Calculated properties

Al2Ir2Ba [I4/mmm, tetragonal] by r2SCAN meta-GGA -> bulk modulus 71 GPa
Fe2V4O13 [P-1] by r2SCAN+U -> calculated band gap 2.50 eV
RbKCr2Se2 [P4mm] by r2SCAN meta-GGA -> calculated band gap 0.00 eV
GaLiB2O5 [P-1, triclinic] by DD-r2SCANH with spin-orbit coupling -> calculated band gap 8.50 eV
AlIr2Lu [Fm-3m, cubic] by r2SCAN meta-GGA -> volume 16.0 Å³/atom
PbRaBr4 [R-3m, rhombohedral] by r2SCAN meta-GGA -> calculated band gap 3.94 eV
Sn2InCsTe6 [P-31m, trigonal] by HSEsol -> formation energy -0.38 eV/atom
ReNCl2 [Imm2, orthorhombic] by HSE06 hybrid DFT -> calculated least direct gap 2.25 eV